Simulation summary

Within r2SCAN meta-GGA, K2CdSn (Cmcm) is found to have a rms displacement along one axis at 0 K (K) of 0.074 Å, a rms displacement along one axis at 0 K (Cd) of 0.052 Å and a rms displacement along one axis at 0 K (Sn) of 0.048 Å. ScY$_3$S$_6$ (R$\bar{3}$) was studied in r2SCAN meta-GGA, where its rms displacement along one axis at 0 K (Y) equals 0.041 Å, its rms displacement along one axis at 0 K (Sc) equals 0.047 Å and its rms displacement along one axis at 0 K (S) equals 0.053 Å. Within r2SCAN meta-GGA, Ca4SbPO (I4mm) is found to have a rms displacement along one axis at 0 K (Ca) of 0.054 Å, a rms displacement along one axis at 0 K (Sb) of 0.038 Å, a rms displacement along one axis at 0 K (P) of 0.056 Å and a rms displacement along one axis at 0 K (O) of 0.058 Å. Ag$_2$Ba (P6/mmm) was studied in r2SCAN meta-GGA, where its rms displacement along one axis at 0 K (Ba) equals 0.044 Å and its rms displacement along one axis at 0 K (Ag) equals 0.048 Å. Mn$_4$Ca$_5$O$_9$ (Cm) was studied in r2SCAN+U, where its rms displacement along one axis at 0 K (Ca) equals 0.044 Å, its rms displacement along one axis at 0 K (Mn) equals 0.046 Å and its rms displacement along one axis at 0 K (O) equals 0.058 Å. Within r2SCAN+rVV10, AsS$_2$ (P2$_1$) is found to have a rms displacement along one axis at 0 K (As) of 0.048 Å and a rms displacement along one axis at 0 K (S) of 0.058 Å. Within r2SCAN meta-GGA, Cu$_2$Ti (Cmcm) is found to have a rms displacement along one axis at 0 K (Ti) of 0.043 Å and a rms displacement along one axis at 0 K (Cu) of 0.043 Å. YPdAs (Pnma) was studied in r2SCAN meta-GGA, where its rms displacement along one axis at 0 K (Y) equals 0.037 Å, its rms displacement along one axis at 0 K (Pd) equals 0.043 Å and its rms displacement along one axis at 0 K (As) equals 0.039 Å. Within r2SCAN meta-GGA, HfCu$_2$Te$_3$ (C2/m) is found to have a rms displacement along one axis at 0 K (Cu) of 0.050 Å, a rms displacement along one axis at 0 K (Hf) of 0.033 Å and a rms displacement along one axis at 0 K (Te) of 0.037 Å. Within r2SCAN meta-GGA, ZnGeAs2 (P-4m2) is found to have a rms displacement along one axis at 0 K (Zn) of 0.047 Å, a rms displacement along one axis at 0 K (Ge) of 0.041 Å and a rms displacement along one axis at 0 K (As) of 0.041 Å. Within r2SCAN meta-GGA, CuHoS$_2$ (Pnma) is found to have a rms displacement along one axis at 0 K (Ho) of 0.035 Å, a rms displacement along one axis at 0 K (Cu) of 0.055 Å and a rms displacement along one axis at 0 K (S) of 0.050 Å. Within r2SCAN meta-GGA, HP2-SiS2 (P21/c) is found to have a rms displacement along one axis at 0 K (Si) of 0.051 Å and a rms displacement along one axis at 0 K (S) of 0.057 Å.